Computed values

According to DFT-PBEsol, a single tantalum adatom at the B-type step edge, with its triangular microfacet, on copper (111) (remark: the same calculation in r2SCAN+rVV10 missed its lab check on barriers; the adatom is metastable, as it's lower once it enters or rearranges the surface; functionals disagree on its spin) has an activation energy for adatom hopping on the upper terrace of 0.072 eV, an activation energy for adatom hopping along the foot of the step of 0.360 eV, an activation energy for hopping down over the step edge, starting at the upper edge of 1.152 eV, an excess energy of the hop-down transition state over the terrace-hop transition state of 1.080 eV, a push-out barrier for step descent, from the upper edge of 0.039 eV and an ES barrier for descent by exchange, E_saddle(step) − E_saddle(terrace) of -0.033 eV.